With r2SCAN meta-GGA, we obtain for Bi_Ti in Ti2AlN (space group P6_3/mmc) a Bader charge on Bi of -1.15 e, a Bi magnetic moment of 0 Bohr magnetons, a V_rel of 12.4 Å3, a shortest Bi-Al interatomic distance of 2.67 Å, a shortest Bi-N interatomic distance of 2.92 Å and a shortest Bi-Ti interatomic distance of 3.12 Å.